Computed values

Within r²SCAN, Eu6NpO12 in R-3 is found to have a formation energy of -3.2 eV per atom.

hexagonal Al$_3$Ca$_3$Ge$_2$Zn in P$\bar{6}$2m, hexagonal was studied in r²SCAN, where its width of hyperbolic range equals 0.00 eV and its mean interband ε2 from 800 to 2500 nm equals 24.

La5Si3O in P63/mcm was studied in r²SCAN, where its wavelength (dip in reflectance) equals 710 nm and its reflectance (dip in reflectance) equals 38 %.

orthorhombic Ca$_3$Ga$_2$Pt$_2$ in Pbcm, orthorhombic was studied in r²SCAN, where its elastic constant (C11) equals 99.5 GPa, its elastic constant (C12) equals 43.4 GPa, its elastic constant (C13) equals 49.5 GPa, its elastic constant (C22) equals 101 GPa, its elastic constant (C23) equals 55.7 GPa and its elastic constant (C33) equals 118 GPa.